1. H diffusing in amorphous SiO2 by the P-Si(IV)-O pathway with one O replaced by P (model E, around site no. 31, θ(Si-O-Si) = 120° and 120°): r²SCAN (CP2K, on a learned potential's structure) energy change in the hop 2.33 eV, migration barrier 2.58 eV
2. (20-21) ruthenium grain boundary containing an interstitial oxygen impurity in cavity 1: r2SCAN excess volume 0.386 Å, specific resistance 0.8229 fΩ m²
3. Σ17(530) copper grain boundary with sulfur replacing the host atom at the roomy site: r²SCAN (our DFT code, on a learned potential's structure, coarse mesh) segregation energy per defect -0.819 eV, boundary energy 0.586 J/m²
4. Si diffusion via O–Si⁴⁺–O at the SiO2/Si(001) interface strained by +1.4% (model B, hop around site 20, ∠Si–O–Si = 149° and 144°): PET-MAD (a learned potential) energy change in the hop 0.0831 eV, migration barrier 0.625 eV
5. Ge migration along the Si⁰-Si¹⁺-O path at the Si(110)/SiO2 interface (model D, entry 16: Si-Si bond length 2.34 Å, Si-O-Si bond angle 128°): PET-MAD (a learned potential) formation energy relative to the atom in crystalline Si 3.48 eV, energy change in the hop -0.612 eV
6. (10-11) GB in Ru modeled in a 5-fold cell with its spacious site left vacant: PET-MAD (a learned potential) segregation energy per defect 0.0791 eV, boundary energy 0.959 J/m², excess volume 0.257 Å
7. insertion AlF + H3Sn–AsH2 → H3Sn–AlF–AsH2: ωB97M-V (PySCF) binding energy of the complex 11.34 kJ/mol, insertion barrier 89.78 kJ/mol, reaction energy -80.13 kJ/mol
8. Si-site P at the junction of amorphous Ti0.50Si0.50 with Si (sample no. 14, layer 2, site no. 2, local environment: 2 Ti, 3 Si): a tunnelling model on r²SCAN (our DFT code, on VASP's structure) log10 of the contact resistivity in Ω cm² -9.34
9. S replacing Si in the amorphous layer at the Ti0.50Si0.50/Si interface (site 12, 7-fold Ti coordination, sample 13): r²SCAN (VASP, relaxed, k points: 4) segregation energy from the bulk -2.81 eV, shift of the electron barrier 0.00842 eV, volume added by the dopant 0.412 Å³
10. (10-15) ruthenium grain boundary containing an interstitial sulfur impurity in cavity 2: PET-MAD (a learned potential) segregation energy per defect -1.37 eV, excess volume 0.436 Å
11. cesium moving from the NH-substituted O site past Si⁴⁺ to O in non-crystalline SiO2 (model A, Si–O–Si angles of 154° and 141° around site 116): r²SCAN (VASP, relaxed) energy change in the hop 1.28 eV, migration barrier 2.89 eV
12. H hopping along O-Si⁴⁺-O at a thick rough Si(001)/SiO2 interface, model A (around 21: Si-O-Si 136° and 142°) at -1.5% strain with charge +1: HSE06 formation energy relative to the atom in crystalline Si and a host with the same charge -1.21 eV, migration barrier 1.39 eV
13. a Σ9(221) grain boundary in Cu with its roomy atom taken out and its tight atom taken out: PET-MAD (a learned potential) segregation energy per defect -1.16 eV, excess volume 0.334 Å
14. Mo Σ11(332) grain boundary with S substituted at the tight site in a 2-fold supercell: LDA (SIESTA, on a learned potential's structure, single-ζ) specific resistance 0.8797 fΩ m²
15. Sb dopant occupying Si site 2 in layer 3 of an amorphous Ti0.33(Si,Ge)0.67 contact to Si0.5Ge0.5 (1 Ge and 3 Si nearest neighbors, sample 4): r²SCAN (VASP, relaxed) segregation energy from the bulk -0.477 eV, shift of the electron barrier -0.385 eV, volume added by the dopant 8.69 Å³
16. B dopant occupying Si site 1 in layer 5 of an amorphous Ti0.33(Si,Ge)0.67 contact to Si0.5Ge0.5 (1 Ge and 3 Si nearest neighbors, sample 4): HSE06+SOC segregation energy from the bulk -0.519 eV, shift of the electron barrier 1.01 eV